Calculated properties

According to PBEsol, Cl at the asymmetric 82° grain boundary (-1 3 -2)/(-1 0 1) in C54 TiSi2 (lowest arrangement found, 4.97 solute atoms per nm², with a the shortest axis and c the longest) (remark: not checked against measurements; the solute changed the boundary's structure; a lower structure may exist) has a segregation energy from its most stable site in bulk TiSi2 (negative if bound) (mean per solute atom) of -3.48 eV.